ordered NbS<sub>1.5</sub>Se<sub>0.5</sub> in P3m1 by optB88-vdW => calculated band gap 0.00 eV
BaCdAsF in P4/nmm, +3% uniaxial strain along [001] by PBE0@PBE => calculated band gap 2.49 eV
cubic PbZrO<sub>3</sub>, started as Pmmm by SCAN => calculated band gap 2.60 eV
Ni2Cu3 in C2/m, +0.75% biaxial strain in the (100) plane by LDA (VWN) => calculated band gap 0.00 eV